First-principles data

Crystal, Space group, System, Functional, Remark, Result
rhodium, #225, "decohesion at a (111) layer of silicon atoms substituting for rhodium, 4.0 Si per nm² or 1 per 4 primitive cells of the plane, neutral cell, cut between atomic planes 2.19 Å apart", PBEsol on rescaled r2SCAN geometries, not checked against measurements, "rigid ΔW_sep per Si atom (doped minus pure crystal) -0.42 eV; maximum traction under rigid separation (estimated at the r2SCAN peak-traction opening) 35.9 GPa; relative change in peak traction compared with the pure crystal, estimated at the r2SCAN peak opening -5.2 %"
H-covered Ge(110), -, "neutral Sn atom on Ge's site, 1.36 nm² cell", RPBE//r2SCAN+rVV10, r2SCAN+rVV10 missed its lab check, "surface segregation energy from the 6th atomic layer, negative if favorable 0.01 eV; subsurface segregation energy from layer 6 to layer 2, negative if favored -0.06 eV; E_seg (layer 6 → layer 3), negative if favorable -0.02 eV; E(layer 4) − E(layer 6) -0.01 eV"
an O vacancy near the interface of SiO2 on 4H-SiC(1-100), -, "4.6 Å into the amorphous SiO2 from interface 2, at a site bonded to 2 Si", HSE, one site in one model; not converged with the cell's size; this method missed its lab check, effective correlation energy U_eff at charge state +1 0.39 eV
gallium, #64, "r2SCAN structure, axes a < c < b", r2SCAN + spin-orbit coupling, -, "a-axis ρ₀λ figure of merit in the constant-mean-free-path approximation 10.3 ×10⁻¹⁶ Ω m²; product of bulk resistivity and electron mean free path for current along b, with constant mean free path 61.7 ×10⁻¹⁶ Ω m²; ρ₀λ product along c (constant mean free path approximation) 24.9 ×10⁻¹⁶ Ω m²; ρ_0λ from the directionally averaged conductivity in the constant-mean-free-path approximation 19.5 ×10⁻¹⁶ Ω m²"
Y on W's site beside a vacancy of S in free-standing monolayer 2H-WS2, -, -, rev-vdW-DF2, "a lower bound, as the guest's own compounds aren't counted; not checked against measurements", "formation energy E_f of the neutral defect in the W-rich limit, relative to hcp Y 1.98 eV; formation energy E_f of the neutral defect in the S-rich limit, relative to hcp Y 0.73 eV"
the gas-phase dissociation ZnCl(hmds) → Zn(hmds) + Cl, -, hmds: bis(trimethylsilyl)amido, B2GP-PLYP-D3(BJ)//ωB97X-D3(BJ), not checked against measurements, BDE(0 K) 4.57 eV
the gas-phase dissociation WOS2 → WOS + S, -, -, r2SCAN-D4//ωB97X-D3(BJ), not checked against measurements; a ground state's spin is unsure, BDE(0 K) 4.80 eV
"CH3NCH2 adsorbate on RuAl(100), Al-terminated", -, -, detailed balance with unit sticking on r2SCAN+rVV10//rev-vdW-DF2, the same calculation in rev-vdW-DF2 missed its lab check on binding energies, log10 k_des(200 °C) in s⁻¹ 1.7; log10 k_des(300 °C) in s⁻¹ 4.5; log10 k_des(400 °C) in s⁻¹ 6.4
subsurface interstitial N under the Al/Ni-terminated NiAl(110) surface, -, "1.4 N atoms/nm², most stable site up to 2.15 Å deep", rev-vdW-DF2, this method missed its lab check on pure metals, reaction energy ΔE for NH3(g) → absorbed N + 3/2 H2(g) (ΔE < 0 exothermic) 1.39 eV; relative energy vs. surface N 0.93 eV
amorphous InGaZnO4 with 6.9 OH groups/nm², -, "C atom (bonded to 3 H and N; one of 8 alike) of intact adsorbed Hf(NMe2)4, coverage 0.86 per nm²", r2SCAN ΔSCF on r2SCAN+rVV10 geometries, "not checked against measurements; one small patch, and a learned potential made the glass; the surface is metastable, as it has a lower form", "C 1s XPS peak shift in binding energy, with C bonded to 3 H and one N in vapor-phase Hf(NMe2)4 set to zero -0.43 eV; initial-state component of the C 1s XPS chemical shift with respect to C bonded to 3 H and N in gaseous tetrakis(dimethylamido)hafnium 0.38 eV; C 1s BE shift, final-state part (ref. C bonded to 3 H and N in TDMAH gas) -0.81 eV"
"metal–ferroelectric–metal stack (P4mm PbZr0.5Ti0.5O3 (001) film, RuO2 (101) electrodes with O termination, short-circuited)", -, "11 cation planes thick, ending in PbO, ordered alloy, rutile RuO2 strained to fit the film, single domain", spin-polarized r2SCAN+rVV10 on geometries relaxed without spin, the same calculation in r2SCAN+rVV10 missed its lab check; the electrode is strained by up to 5.5%; an interface reacted; includes any change in the interface's bonding, switching-induced shift of the electron injection barrier (P away from minus toward the electrode) 0.86 eV
gas-phase reaction B(NEt2)3 + H2S → B(NEt2)2(SH) + HNEt2, -, -, ωB97M(2)//PBE0-D3(BJ), not checked against measurements, reaction enthalpy ΔH_r at T = 298 K 19.8 kJ mol⁻¹